galena (PbS), (110) facet, 8.3 Å thick by GGA-PBEsol => mean distance to the nearest neighbour 2.732 Å, distance between the film's outermost nuclei 6.268 Å, shortest distance between two atoms 2.727 Å
Ru2CoNi3Al6 (Cmmm), (010) surface, 18.7 Å film by GGA-PBE => mean distance to the nearest neighbour 2.486 Å, distance between the film's outermost nuclei 16.77 Å, shortest distance between two atoms 2.402 Å
(001)-oriented TiN surface, 8.4 Å thick by GGA-PBEsol => mean distance to the nearest neighbour 2.028 Å, distance between the film's outermost nuclei 6.388 Å, shortest distance between two atoms 1.957 Å
(110)-oriented RuGe surface (Pm-3m, no. 221), 10.6 Å thick by GGA-PBEsol => mean distance to the nearest neighbour 2.544 Å, distance between the film's outermost nuclei 8.704 Å, shortest distance between two atoms 2.488 Å
(001)-oriented MgPb surface (Pmma, no. 51), 10.7 Å thick by GGA-PBEsol => mean distance to the nearest neighbour 3.149 Å, distance between the film's outermost nuclei 7.928 Å, shortest distance between two atoms 3.125 Å
Al2AsSb (P3m1), (11-20) surface, 4.2 Å film by GGA-PBE => mean distance to the nearest neighbour 2.480 Å, distance between the film's outermost nuclei 2.909 Å, shortest distance between two atoms 2.424 Å
(111)-oriented antifluorite Mg2Ge surface (Fm-3m, no. 225), 14.8 Å thick by GGA-PBE => mean distance to the nearest neighbour 2.750 Å, distance between the film's outermost nuclei 12.60 Å, shortest distance between two atoms 2.703 Å
(100)-oriented KHg2 surface (Imma, no. 74), 5.1 Å thick by r²SCAN => mean distance to the nearest neighbour 3.229 Å, distance between the film's outermost nuclei 2.700 Å, shortest distance between two atoms 3.062 Å
(11-20)-oriented Nb2MoCN2 surface (P-6m2, no. 187), 7.4 Å thick by GGA-PBE => mean distance to the nearest neighbour 2.119 Å, distance between the film's outermost nuclei 5.830 Å, shortest distance between two atoms 1.997 Å
(110)-oriented B1 KF surface, 5.6 Å thick by GGA-PBEsol => mean distance to the nearest neighbour 2.587 Å, distance between the film's outermost nuclei 3.586 Å, shortest distance between two atoms 2.580 Å
(010)-oriented Ga2Al2P3As surface (Cm, no. 8), 5.9 Å thick by r²SCAN => mean distance to the nearest neighbour 2.349 Å, distance between the film's outermost nuclei 4.464 Å, shortest distance between two atoms 2.312 Å
Be2YN2Br (P-6m2), (11-20) surface, 7.8 Å film by GGA-PBE (remark: doubtful: the cells may differ in a second way, such as a distortion that only some of them made, so their differences needn't come from the stated change) => mean distance to the nearest neighbour 1.932 Å, distance between the film's outermost nuclei 7.799 Å, shortest distance between two atoms 1.702 Å